First-principles data

compound; space group; method; elastic constant C11 [GPa]; elastic constant C12 [GPa]; elastic constant C13 [GPa]; elastic constant C33 [GPa]; elastic constant C44 [GPa]
CuGeF6; P-31c; SevenNet-0 (machine-learned potential); 55.11; 19.04; 19.37; 89.64; -19.14